{"formula": "monoclinic ordered In0.6Ga0.2Al0.2Sb", "sg": "No. 8", "xc": "DFT-PBE", "a [Å]": 15.17, "cell length b [Å]": 4.571, "unit cell dimension c [Å]": 11.21, "mass density [g/cc]": 5.155, "mean NN distance [Å]": 2.748, "interaxial angle β in the conventional cell [°]": 119.5}
{"formula": "monoclinic Ir5Y6Eu2C12", "sg": "No. 12", "xc": "PBE+U", "a [Å]": 29.02, "cell length b [Å]": 3.619, "unit cell dimension c [Å]": 7.411, "interaxial angle β in the conventional cell [°]": 92.30}
{"formula": "TiWO5", "sg": "Amm2", "case": "-0.8% uniaxial strain along [010]", "xc": "DFT (LDA)", "a [Å]": 3.744, "cell length b [Å]": 3.750, "unit cell dimension c [Å]": 12.61, "mass density [g/cc]": 5.848, "mean NN distance [Å]": 1.871, "distance from tungsten to the closest atom in its first coordination shell [Å]": 1.807}
{"formula": "orthorhombic Co3Ir", "sg": "No. 65", "case": "-1.5% biaxial strain in the (001) plane", "xc": "DFT-PBEsol", "a [Å]": 4.988, "cell length b [Å]": 6.970, "unit cell dimension c [Å]": 2.586, "mass density [g/cc]": 13.63, "mean NN distance [Å]": 2.494, "distance from iridium to the closest atom in its first coordination shell [Å]": 2.494}
{"formula": "wurtzite CdTe", "case": "at 1 GPa", "xc": "DFT-PBE", "a [Å]": 4.630, "unit cell dimension c [Å]": 7.598, "mass density [g/cc]": 5.651, "mean NN distance [Å]": 2.839, "distance from cadmium to the closest atom in its first coordination shell [Å]": 2.839, "longest Cd–X distance (X = first-shell neighbor) [Å]": 2.843, "experimental value": "CdTe (wurtzite, P63mc) at ambient pressure: a = 4.57, c = 7.47 Å (298 K), density = 5.9 g/cm³ (300 K)"}
{"formula": "rock salt InSe", "case": "at 1 GPa", "xc": "DFT-PBE", "a [Å]": 5.881, "mass density [g/cc]": 6.328, "mean NN distance [Å]": 2.941, "average of the 6 shortest interatomic distances from the Se site [Å]": 2.941, "experimental value": "InSe (phase not stated) at ambient pressure: density = 5.55 g/cm³"}
{"formula": "tetragonal ordered Ba0.5Sr0.5ZrO3", "sg": "No. 123", "xc": "DFT-r2SCAN", "a [Å]": 5.910, "unit cell dimension c [Å]": 4.177, "mass density [g/cc]": 5.729, "mean NN distance [Å]": 2.261, "distance from oxygen to the closest atom in its first coordination shell [Å]": 2.088, "longest O–X distance (X = first-shell neighbor) [Å]": 2.090}
{"formula": "Hf2CN", "sg": "Pm", "xc": "DFT-r2SCAN", "a [Å]": 5.605, "cell length b [Å]": 3.239, "unit cell dimension c [Å]": 7.921, "mass density [g/cc]": 13.27, "mean NN distance [Å]": 2.260, "interaxial angle β in the conventional cell [°]": 90.01}
{"formula": "rhombohedral MnCd3MgO6", "sg": "No. 167", "xc": "PBE+U", "a [Å]": 9.615, "unit cell dimension c [Å]": 10.60}
{"formula": "orthorhombic Ti4CN3", "sg": "No. 47", "xc": "DFT-PBEsol", "a [Å]": 2.989, "cell length b [Å]": 4.218, "unit cell dimension c [Å]": 5.987, "mass density [g/cc]": 5.401, "mean NN distance [Å]": 2.106, "distance from titanium to the closest atom in its first coordination shell [Å]": 2.104}
{"formula": "rock-salt SnTe", "sg": "Fm-3m", "case": "at 2 GPa", "xc": "DFT-r2SCAN", "a [Å]": 6.271, "mass density [g/cc]": 6.634, "mean NN distance [Å]": 3.135, "distance from tin to the closest atom in its first coordination shell [Å]": 3.135, "longest Sn–X distance (X = first-shell neighbor) [Å]": 3.135, "ΔV/V0 [%]": -4.035, "experimental value": "SnTe (NaCl structure, Fm-3m) at ambient pressure: a = 6.304 Å; SnTe (cubic, Fm-3m) at ambient pressure: density = 6.45 g/cm³"}
{"formula": "rhombohedral Ga7P3Sb4", "sg": "No. 160", "xc": "DFT-PBEsol", "a [Å]": 4.122, "unit cell dimension c [Å]": 70.78, "mass density [g/cc]": 5.108, "mean NN distance [Å]": 2.467, "distance from antimony to the closest atom in its first coordination shell [Å]": 2.575, "longest Sb–X distance (X = first-shell neighbor) [Å]": 2.654}
{"formula": "InAlO3", "sg": "Cm", "xc": "DFT-PBEsol", "a [Å]": 12.04, "cell length b [Å]": 3.137, "unit cell dimension c [Å]": 5.915, "mass density [g/cc]": 5.676, "mean NN distance [Å]": 1.898, "interaxial angle β in the conventional cell [°]": 96.00}
{"formula": "MoReS4", "case": "sheet", "xc": "DFT-PBE", "a [Å]": 3.140, "cell length b [Å]": 5.560, "mean NN distance [Å]": 2.395, "geometric thickness (center to center of the outermost atoms) [Å]": 3.272}
{"formula": "orthorhombic AlGaInAs3", "sg": "No. 44", "case": "-0.5% uniaxial strain along [010]", "xc": "DFT-PBE", "a [Å]": 4.161, "cell length b [Å]": 4.145, "unit cell dimension c [Å]": 17.72, "mass density [g/cc]": 4.741, "mean NN distance [Å]": 2.523, "distance from indium to the closest atom in its first coordination shell [Å]": 2.635}
{"formula": "trigonal Mo3Ti2HfN6", "sg": "No. 156", "case": "-1.6% biaxial strain in the (0001) plane", "xc": "DFT-r2SCAN", "a [Å]": 2.863, "unit cell dimension c [Å]": 16.88, "mass density [g/cc]": 8.955, "mean NN distance [Å]": 2.151, "distance from titanium to the closest atom in its first coordination shell [Å]": 2.099, "longest Ti–X distance (X = first-shell neighbor) [Å]": 2.130}
{"formula": "orthorhombic WNbGeSi3", "sg": "No. 38", "xc": "DFT-PBEsol", "a [Å]": 4.609, "cell length b [Å]": 4.604, "unit cell dimension c [Å]": 8.074, "mass density [g/cc]": 8.405, "mean NN distance [Å]": 2.650, "distance from niobium to the closest atom in its first coordination shell [Å]": 2.656}
{"formula": "Hg2MgZnS4", "sg": "P3m1", "case": "P3m1 order with 40% unlike pairs", "xc": "DFT-PBEsol", "a [Å]": 4.018, "unit cell dimension c [Å]": 13.22, "mass density [g/cc]": 5.562, "mean NN distance [Å]": 2.428}
{"formula": "Ti3Hf2C2N3", "sg": "Cm", "case": "-3% biaxial strain in the (010) plane", "xc": "DFT-PBEsol", "a [Å]": 9.913, "cell length b [Å]": 3.145, "unit cell dimension c [Å]": 7.356, "mass density [g/cc]": 9.378, "mean NN distance [Å]": 2.116, "distance from nitrogen to the closest atom in its first coordination shell [Å]": 2.101}
{"formula": "cubic AlNb4Te8", "sg": "No. 216", "xc": "DFT-PBEsol", "a [Å]": 11.06, "mass density [g/cc]": 6.959, "mean NN distance [Å]": 2.674, "distance from tellurium to the closest atom in its first coordination shell [Å]": 2.626, "longest Te–X distance (X = first-shell neighbor) [Å]": 2.965}
{"formula": "Co2ZrSi2", "sg": "I4/mmm", "case": "-1.5% uniaxial strain along [001]", "xc": "DFT-PBEsol", "a [Å]": 3.726, "unit cell dimension c [Å]": 9.463, "mass density [g/cc]": 6.705, "mean NN distance [Å]": 2.352, "distance from zirconium to the closest atom in its first coordination shell [Å]": 2.878, "longest Zr–X distance (X = first-shell neighbor) [Å]": 3.011}
{"formula": "tetragonal SnSrP", "sg": "No. 129", "xc": "DFT-r2SCAN", "a [Å]": 4.381, "unit cell dimension c [Å]": 8.981, "mass density [g/cc]": 4.573, "mean NN distance [Å]": 2.660, "experimental value": "a = 4.345, c = 8.942 Å (NbCrN type)"}
{"formula": "trigonal Al5InN3As3", "sg": "No. 156", "case": "at 4 GPa", "xc": "PBE+D3(BJ)", "a [Å]": 3.211, "unit cell dimension c [Å]": 20.85, "mass density [g/cc]": 4.607, "mean NN distance [Å]": 2.068, "distance from aluminum to the closest atom in its first coordination shell [Å]": 1.834, "longest Al–X distance (X = first-shell neighbor) [Å]": 1.964}
{"formula": "Ti8Si5Ge3", "sg": "P2/m", "case": "+4.5% biaxial strain in the (001) plane", "xc": "DFT-PBEsol", "a [Å]": 4.521, "cell length b [Å]": 3.779, "unit cell dimension c [Å]": 14.44, "mass density [g/cc]": 5.029, "mean NN distance [Å]": 2.601, "distance from titanium to the closest atom in its first coordination shell [Å]": 2.568}
{"formula": "trigonal WTaSe2Te2", "sg": "No. 156", "case": "-0.75% biaxial strain in the (0001) plane", "xc": "PBE+D3(BJ)", "a [Å]": 3.402, "unit cell dimension c [Å]": 26.65, "mass density [g/cc]": 9.674, "mean NN distance [Å]": 2.645, "distance from tungsten to the closest atom in its first coordination shell [Å]": 2.548, "longest W–X distance (X = first-shell neighbor) [Å]": 2.716}
{"formula": "rhombohedral ordered GeSe0.4Te0.6", "sg": "No. 166", "xc": "DFT-r2SCAN", "a [Å]": 4.126, "unit cell dimension c [Å]": 50.36, "mass density [g/cc]": 6.065, "mean NN distance [Å]": 2.903}
{"formula": "tetragonal GaIn2BAs4", "sg": "No. 82", "xc": "DFT-PBEsol", "a [Å]": 5.689, "unit cell dimension c [Å]": 11.05, "mass density [g/cc]": 5.662, "mean NN distance [Å]": 2.281, "distance from arsenic to the closest atom in its first coordination shell [Å]": 2.104, "longest As–X distance (X = first-shell neighbor) [Å]": 2.104}
{"formula": "hexagonal Co6ZrGe6", "sg": "No. 191", "xc": "DFT (LDA)", "a [Å]": 4.949, "unit cell dimension c [Å]": 7.613, "mass density [g/cc]": 9.056, "mean NN distance [Å]": 2.405, "distance from cobalt to the closest atom in its first coordination shell [Å]": 2.379, "longest Co–X distance (X = first-shell neighbor) [Å]": 2.567, "experimental value": "a = 5.061, c = 7.808 Å (single crystal, X-ray diffraction), density = 8.45 g/cm³"}
{"formula": "monoclinic RhIr3", "sg": "No. 12", "xc": "DFT-PBEsol", "a [Å]": 8.957, "cell length b [Å]": 2.702, "unit cell dimension c [Å]": 4.675, "mass density [g/cc]": 20.25, "mean NN distance [Å]": 2.690, "interaxial angle β in the conventional cell [°]": 99.98}
{"formula": "monoclinic FeMnP2S6", "sg": "No. 5", "case": "+1.5% uniaxial strain along [010]", "xc": "rev-vdW-DF2", "a [Å]": 5.873, "cell length b [Å]": 10.37, "unit cell dimension c [Å]": 6.568, "mass density [g/cc]": 3.167, "mean NN distance [Å]": 2.141, "distance from sulfur to the closest atom in its first coordination shell [Å]": 2.050}
{"formula": "antiperovskite GaCr3N", "case": "+3% uniaxial strain along [111]", "xc": "DFT-PBE", "a [Å]": 3.836, "mass density [g/cc]": 7.058, "mean NN distance [Å]": 2.070, "distance from chromium to the closest atom in its first coordination shell [Å]": 1.918, "longest Cr–X distance (X = first-shell neighbor) [Å]": 1.918, "mean ε_trans [%]": -0.970, "experimental value": "unstrained GaCr3N (cubic antiperovskite, Pm-3m): a = 3.879 Å"}
{"formula": "hexagonal Mo2WReS8", "sg": "No. 187", "xc": "PBE+D3(BJ)", "a [Å]": 3.146, "unit cell dimension c [Å]": 24.00, "mass density [g/cc]": 6.605, "mean NN distance [Å]": 2.400}